Calculations on the etch step (*Si)2(*SiF)Si• + C2F6(g) → (*Si)2(*SiF)SiF + CF3(CF2)(g) (the dangling bond taking F from C2F6) on F-terminated Si(100)-(2×1), one F per dimer atom (cell area 1.18 nm²) with HSE06-D3(BJ)//r2SCAN+rVV10 with a ωB97M-V cluster correction (remark: r2SCAN+rVV10 missed its lab check on barriers; semilocal DFT tends to lower or remove radicals' barriers) yield an activation barrier (from the adsorbed state) of 1.40 eV, a transition-state energy (relative to the separated reactants) of 1.19 eV, a reverse barrier (from the adsorbed products) of 1.71 eV and an overall barrier (largest rise from any state to a later one, desorption included) of 1.40 eV. With ωB97M-V//r2SCAN+rVV10, we obtain for the reaction SnCl4 → SnCl3* + Cl* on amorphous HfO2 surface bearing 6.7 OH groups per nm² (supercell area of 1.19 nm²) (remark: r2SCAN+rVV10 missed its lab check on barriers; one patch of a glass that a learned potential made) an activation barrier (from the adsorbed state) of 0.89 eV and a transition-state energy (relative to the separated reactants) of -1.29 eV. With rev-vdW-DF2//r2SCAN+rVV10, we obtain for the reaction CH3* + H* → CH4(g) (recombinative desorption) at the two atoms of one dimer (Si-CH3 and Ge-H) on otherwise passivated Si(001)-(2×1):Cl surface (simulation cell of area 2.36 nm²) (remark: r2SCAN+rVV10 missed its lab check on barriers; a higher saddle may lie on the way; other bonds change too; the surface rearranged as it relaxed) an activation barrier of 2.22 eV and a reverse barrier (from the adsorbed products) of 1.03 eV. With ωB97M-V//r2SCAN+rVV10 with a CCSD(T) cluster correction, we obtain for the reaction O-H* + (O)2GaMe* → (O)3Ga* + CH4 (later ligand exchange; following O-H* + GaMe3 → O-GaMe2* + CH4 and then O-H* + O-GaMe2* → (O)2GaMe* + CH4; the grafted Ga is bonded to two O of the surface) on amorphous SiO2 with 4.1 OH groups per square nanometer (surface supercell of 1.45 nm²) (remark: r2SCAN+rVV10 missed its lab check on barriers; may be largely strain; one patch of a glass that a learned potential made) an activation barrier of 2.50 eV and a reverse barrier (from the adsorbed products) of 1.31 eV. Calculations on the reaction C6H5S* + H2O → PhSH + OH* at a full inhibitor layer of benzenethiol (bound by PhSH + NH2* → C6H5S* + NH3; 3.4 per nm²) on amorphous Si3N4, surface groups: 4.3 NH2/nm² + 4.3 NH/nm² (supercell area of 1.16 nm²) with r2SCAN+rVV10 (remark: this method missed its lab check on layers' densities and losses; its edge-sharing tetrahedra may be unusually reactive; one patch of a glass that a learned potential made; the slab has a lower form) yield an activation barrier (from the adsorbed state) of 1.19 eV, a transition-state energy (relative to the separated reactants) of 0.84 eV, a reaction energy (from the separated reactants to the adsorbed products) of -0.72 eV, a reaction energy (from the separated reactants to the separated products) of -0.11 eV and a desorption energy of the gaseous product of 0.61 eV. Calculations on the reaction O-MoCl4* + H2O → O-MoCl3(OH)* + HCl (co-reactant's ligand exchange; following O-H* + MoCl5 → O-MoCl4* + HCl; the grafted Mo is bonded to one O of the surface) on hydroxylated α-Al2O3(0001) with 15.3 bridging OH/nm² (surface supercell of 1.37 nm²) with rev-vdW-DF2//r2SCAN+rVV10 (remark: r2SCAN+rVV10 missed its lab check on barriers) yield an activation barrier (from the adsorbed state) of 0.82 eV, a transition-state energy (relative to the separated reactants) of 0.12 eV, a reverse barrier (from the adsorbed products) of 0.39 eV and an overall barrier (largest rise from any state to a later one, desorption included) of 0.96 eV.